monoclinic HfO2 (P21/c), complex formed by a carbon-on-oxygen substitution and a sulfur-on-oxygen substitution, in its lowest form at each charge
functional: HSE06
remark: its two charges lie on unlike sites or axes; not checked against measurements
transition level above the valence band top at a hydrostatic volume change of -1.5% (0/-2): 3.901 eV
transition level above the valence band top at a hydrostatic volume change of +1.5% (0/-2): 3.801 eV
transition level above the valence band top at -2% biaxial strain in the (001) plane (0/-2): 4.070 eV
transition level above the valence band top at +2% biaxial strain in the (001) plane (0/-2): 3.670 eV
transition level above the valence band top at -1% strain under uniaxial stress along [100] (0/-2): 3.900 eV
transition level above the valence band top at +1% strain under uniaxial stress along [100] (0/-2): 3.782 eV

HfZrO4 (Pc), complex formed by a scandium-on-hafnium substitution and an yttrium-on-zirconium substitution, an ordered alloy, in its lowest form at each charge
functional: HSE06
remark: the pair may not be bound; not checked against measurements
transition level above the valence band top at a hydrostatic volume change of -1.5% (0/-2): 1.042 eV
transition level above the valence band top at a hydrostatic volume change of +1.5% (0/-2): 1.100 eV
transition level above the valence band top at -2% biaxial strain in the (001) plane (0/-2): 1.055 eV
transition level above the valence band top at +2% biaxial strain in the (001) plane (0/-2): 1.093 eV
transition level above the valence band top at -1% strain under uniaxial stress along [100] (0/-2): 1.062 eV
transition level above the valence band top at +1% strain under uniaxial stress along [100] (0/-2): 1.077 eV

diamond cubic Si (Fd-3m), B on Si's site next to S on Si's site, in its lowest form at each charge
functional: HSE06
transition level above the valence band top at a hydrostatic volume change of -1.5% (+1/0): 0.824 eV
transition level above the valence band top at a hydrostatic volume change of +1.5% (+1/0): 0.846 eV
transition level above the valence band top at -2% biaxial strain in the (001) plane in the most favourable orientation (+1/0): 0.708 eV
transition level above the valence band top at +2% biaxial strain in the (001) plane in the most favourable orientation (+1/0): 0.673 eV
transition level above the valence band top at -1% strain under uniaxial stress along [110] in the most favourable orientation (+1/0): 0.747 eV
transition level above the valence band top at +1% strain under uniaxial stress along [110] in the most favourable orientation (+1/0): 0.790 eV

GaN, complex formed by a calcium-on-gallium substitution and a cadmium-on-gallium substitution, in its lowest form at each charge
functional: HSE06
remark: the spin is unsure; not checked against measurements
transition level above the valence band top at a hydrostatic volume change of -1.5% (+1/0): 0.111 eV
transition level above the valence band top at a hydrostatic volume change of +1.5% (+1/0): 0.122 eV
transition level above the valence band top at -2% biaxial strain in the (001) plane (+1/0): 0.130 eV
transition level above the valence band top at -1% strain under uniaxial stress along [100] in the most favourable orientation (+1/0): 0.122 eV
transition level above the valence band top at +1% strain under uniaxial stress along [100] in the most favourable orientation (+1/0): 0.104 eV

rutile SnO2 (P42/mnm), Ca on Sn's site, in its lowest form at each charge
functional: HSE06
remark: the supercell may bias an open shell's anisotropy; not checked against measurements
transition level above the valence band top at a hydrostatic volume change of -1.5% (-1/-2): 1.147 eV
transition level above the valence band top at a hydrostatic volume change of +1.5% (-1/-2): 1.147 eV
transition level above the valence band top at -2% biaxial strain in the (001) plane (-1/-2): 1.140 eV
transition level above the valence band top at +2% biaxial strain in the (001) plane (-1/-2): 1.167 eV
transition level above the valence band top at -1% strain under uniaxial stress along [100] (-1/-2): 1.150 eV
transition level above the valence band top at +1% strain under uniaxial stress along [100] (-1/-2): 1.149 eV

AlN, complex formed by a calcium-on-aluminum substitution and a missing nitrogen atom, in its lowest form at each charge
functional: HSE06
remark: not checked against measurements
transition level above the valence band top at a hydrostatic volume change of -1.5% (+2/+1): 1.435 eV
transition level above the valence band top at a hydrostatic volume change of +1.5% (+2/+1): 1.508 eV
transition level above the valence band top at -2% biaxial strain in the (001) plane (+2/+1): 1.587 eV
transition level above the valence band top at +2% biaxial strain in the (001) plane (+2/+1): 1.375 eV
transition level above the valence band top at -1% strain under uniaxial stress along [100] in the most favourable orientation (+2/+1): 1.474 eV
transition level above the valence band top at +1% strain under uniaxial stress along [100] in the most favourable orientation (+2/+1): 1.446 eV